We ran HSE06 with spin–orbit coupling on p-type carriers in tetragonal ZnGa₂SiAs₄ (space group #121) and found that its thermopower at 300 K for a doping level of 1e+18 cm⁻³ is 433 μV/K, its thermopower at 300 K for a doping level of 1e+19 cm⁻³ is 248 μV/K, its thermopower at 300 K for a doping level of 1e+20 cm⁻³ is 106 μV/K and its thermopower at 300 K for a doping level of 1e+21 cm⁻³ is 39 μV/K. We ran r2SCAN with spin–orbit coupling on electrons in AgPN2 (space group I-42d) and found that its thermopower at 300 K for a doping level of 1e+18 cm⁻³ is -398 μV/K, its thermopower at 300 K for a doping level of 1e+19 cm⁻³ is -208 μV/K and its thermopower at 300 K for a doping level of 1e+20 cm⁻³ is -67 μV/K. When holes in Sn2P2S6 (space group R-3) is calculated with r2SCAN with spin–orbit coupling, the thermopower at 300 K for a doping level of 1e+18 cm⁻³ is 624 μV/K, the thermopower at 300 K for a doping level of 1e+19 cm⁻³ is 427 μV/K, the thermopower at 300 K for a doping level of 1e+20 cm⁻³ is 233 μV/K and the thermopower at 300 K for a doping level of 1e+21 cm⁻³ is 72 μV/K. When p-type carriers in anti-Ruddlesden-Popper Sr₄Sb₂O is calculated with HSE06 with spin–orbit coupling, the thermopower at 300 K for a doping level of 1e+18 cm⁻³ is 430 μV/K, the thermopower at 300 K for a doping level of 1e+19 cm⁻³ is 245 μV/K, the thermopower at 300 K for a doping level of 1e+20 cm⁻³ is 103 μV/K and the thermopower at 300 K for a doping level of 1e+21 cm⁻³ is 21 μV/K. We ran HSE06 with spin–orbit coupling on holes in AgBiZrS4 (space group Imma) and found that its thermopower at 300 K for a doping level of 1e+18 cm⁻³ is 504 μV/K, its thermopower at 300 K for a doping level of 1e+19 cm⁻³ is 311 μV/K, its thermopower at 300 K for a doping level of 1e+20 cm⁻³ is 143 μV/K and its thermopower at 300 K for a doping level of 1e+21 cm⁻³ is 35 μV/K. We ran r2SCAN with spin–orbit coupling on p-type carriers in trigonal KCaBe₂(BO₃)₂F (space group #163) and found that its thermopower at 300 K for a doping level of 1e+18 cm⁻³ is 758 μV/K, its thermopower at 300 K for a doping level of 1e+19 cm⁻³ is 560 μV/K, its thermopower at 300 K for a doping level of 1e+20 cm⁻³ is 361 μV/K and its thermopower at 300 K for a doping level of 1e+21 cm⁻³ is 161 μV/K. When conduction-band electrons in trigonal actinium oxide (space group #164) is calculated with r2SCAN with spin–orbit coupling, the thermopower at 300 K for a doping level of 1e+18 cm⁻³ is -354 μV/K, the thermopower at 300 K for a doping level of 1e+19 cm⁻³ is -172 μV/K, the thermopower at 300 K for a doping level of 1e+20 cm⁻³ is -97 μV/K and the thermopower at 300 K for a doping level of 1e+21 cm⁻³ is -84 μV/K. When p-type carriers in orthorhombic TaFeP (space group #62) is calculated with HSE06 with spin–orbit coupling, the thermopower at 300 K for a doping level of 1e+18 cm⁻³ is -4 μV/K, the thermopower at 300 K for a doping level of 1e+19 cm⁻³ is -4 μV/K, the thermopower at 300 K for a doping level of 1e+20 cm⁻³ is -4 μV/K and the thermopower at 300 K for a doping level of 1e+21 cm⁻³ is -5 μV/K. We ran HSE06 with spin–orbit coupling on conduction-band electrons in triclinic Na₄TeO₅ (space group #2) and found that its thermopower at 300 K for a doping level of 1e+18 cm⁻³ is -391 μV/K, its thermopower at 300 K for a doping level of 1e+19 cm⁻³ is -201 μV/K and its thermopower at 300 K for a doping level of 1e+20 cm⁻³ is -63 μV/K. When p-type carriers in orthorhombic La₂ZrS₅ (space group #62) is calculated with HSE06 with spin–orbit coupling, the thermopower at 300 K for a doping level of 1e+18 cm⁻³ is 422 μV/K, the thermopower at 300 K for a doping level of 1e+19 cm⁻³ is 232 μV/K, the thermopower at 300 K for a doping level of 1e+20 cm⁻³ is 89 μV/K and the thermopower at 300 K for a doping level of 1e+21 cm⁻³ is 44 μV/K. When conduction-band electrons in cubic silver molybdate is calculated with r2SCAN with spin–orbit coupling, the thermopower at 300 K for a doping level of 1e+18 cm⁻³ is -479 μV/K, the thermopower at 300 K for a doping level of 1e+19 cm⁻³ is -284 μV/K, the thermopower at 300 K for a doping level of 1e+20 cm⁻³ is -115 μV/K and the thermopower at 300 K for a doping level of 1e+21 cm⁻³ is -69 μV/K. When conduction-band electrons in CrB-type vanadium monoboride is calculated with r2SCAN with spin–orbit coupling (remark: The undoped crystal's own electrons and holes change the coefficient by 10 μV/K or more up to 10²¹ per cm³ at 300 K, up to 10²¹ at 600 K and up to 10²¹ at 900 K, and the second set's often at heavier doping and lower temperature too. Those values hang on the overlap, and on giving electrons and holes the same relaxation time. r2SCAN can close a real gap. HSE06 gives these bands no gap), the thermopower at 300 K for a doping level of 1e+18 cm⁻³ is -19 μV/K, the thermopower at 300 K for a doping level of 1e+19 cm⁻³ is -19 μV/K, the thermopower at 300 K for a doping level of 1e+20 cm⁻³ is -18 μV/K and the thermopower at 300 K for a doping level of 1e+21 cm⁻³ is -16 μV/K. When electrons in TmCuGe (space group P63/mmc) is calculated with HSE06 hybrid DFT, the thermopower at 300 K for a doping level of 1e+18 cm⁻³ is -11 μV/K, the thermopower at 300 K for a doping level of 1e+19 cm⁻³ is -11 μV/K, the thermopower at 300 K for a doping level of 1e+20 cm⁻³ is -11 μV/K and the thermopower at 300 K for a doping level of 1e+21 cm⁻³ is -11 μV/K. When conduction-band electrons in rhombohedral Mg₃In₂S₆ (space group #146) is calculated with HSE06 with spin–orbit coupling, the thermopower at 300 K for a doping level of 1e+18 cm⁻³ is -331 μV/K, the thermopower at 300 K for a doping level of 1e+19 cm⁻³ is -150 μV/K and the thermopower at 300 K for a doping level of 1e+20 cm⁻³ is -41 μV/K. When conduction-band electrons in hexagonal AlRhO₃ (space group #194) is calculated with HSE06 with spin–orbit coupling, the thermopower at 300 K for a doping level of 1e+18 cm⁻³ is -671 μV/K, the thermopower at 300 K for a doping level of 1e+19 cm⁻³ is -473 μV/K, the thermopower at 300 K for a doping level of 1e+20 cm⁻³ is -279 μV/K and the thermopower at 300 K for a doping level of 1e+21 cm⁻³ is -112 μV/K. We ran HSE06 with spin–orbit coupling on electrons in Pb2O(SeO4) (space group C2/m) and found that its thermopower at 300 K for a doping level of 1e+18 cm⁻³ is -480 μV/K, its thermopower at 300 K for a doping level of 1e+19 cm⁻³ is -284 μV/K, its thermopower at 300 K for a doping level of 1e+20 cm⁻³ is -108 μV/K and its thermopower at 300 K for a doping level of 1e+21 cm⁻³ is -26 μV/K.